intermetallic Ti3Pd5(110) surface [P4/mmm] by PBEsol => work function 4.5 eV
rutile titanium(IV) oxide [P4_2/mnm] by r²SCAN+rVV10 (remark: no self-trapped carrier was found) => hole self-trapping energy 0.00 eV
scandium tantalum germanide (ScTaGe) [P4/nmm], neutral Ta vacancy defect by r²SCAN => change of the net moment by a vacancy -2.28 μB
melilite-type Sr2MgGe2O7(101) surface by r²SCAN => surface energy 1.0 J/m2
KLiTiO3 [Cmcm] by r²SCAN => calculated least direct gap 4.02 eV
ZnAs [Pbca], (001) surface by r²SCAN+rVV10 (remark: about 0.4 eV less on a face of like energy) => semilocal electron affinity 4.09 eV, semilocal ionisation energy 4.69 eV
Cs2WF7 [Pnma] by r²SCAN+U => calculated least direct gap 2.05 eV
titanium tungsten silicide (Ti2WSi2) [P4/mbm] by r²SCAN => shear modulus 125 GPa, Young's modulus 308 GPa
Na4BaTi2Si10B2O30 [P-1], (1-10) surface by r²SCAN => surface energy 1.3 J/m2
scandium zinc sulfide (Sc4ZnS2) [Cmcm], (131) surface plane by r²SCAN => surface energy 1.1 J/m2
hafnium titanium nitride (HfTi4N4) [I4/m], N self-interstitial by r²SCAN => binding energy of one added N atom 3.40 eV, volume that one added N atom takes up 0.8 Å³, change of the cell's net moment with one N atom added 0.00 μB
Ti2C (dititanium carbide) [R-3m] by r²SCAN => density 4.52 g/cm³, cohesive energy 6.39 eV/atom, states at Fermi level 0.674 per eV per atom
hafnium vanadium oxide (HfVO4) [C2/m] by HSE06 => calculated least direct gap 3.18 eV
intermetallic Mg2TiIr3(100) surface [Cmmm] by r²SCAN => surface energy 2.3 J/m2
LaPSe4 [P2_1/m] by the Bethe-Salpeter equation (on r²SCAN's bands) => binding energy of the lowest singlet exciton by the Bethe-Salpeter equation 0.264 eV, separation of the lowest singlet from the first that isn't dark 0.000 meV, height of the lowest singlet exciton above the lowest triplet 73.2 meV
GeP (germanium monophosphide) [P6_3/mmc] by r²SCAN => energy of formation 0.0 eV/atom; vs experimental value: GeP (C2/m): formation enthalpy -21 kJ/mol (298.15 K)